According to PBEsol, Hf_Y (site 1 of 2) in Y2Ni2SiTe (space group R3m) (1/8 substitution) has a calculated largest eigenvalue gap in the neighborhood of the Fermi level of 0.352 eV and a calculated highest occupied to lowest unoccupied eigenvalue gap of 0.000 eV.